Calculated properties

Q: What does transition-state theory on HSE06-D3(BJ)//r2SCAN+rVV10 give for MoO2Cl2 adsorbed on a full inhibitor layer of aniline (bound by aniline + NH2* → C6H6N* + NH3; 3.8 per nm²), less one molecule per cell, on aminated monoclinic HfO2(001), with 3.8 bridging NH2 and 3.8 bridging OH per nm² (1.06 nm² cell, gas at 10 Pa) (remark: not checked against measurements; the slab has a lower form; with estimated vibrations)?
A: The log10 of the equilibrium fractional coverage by the intact molecule, ignoring reactions (400 °C) is -2.1.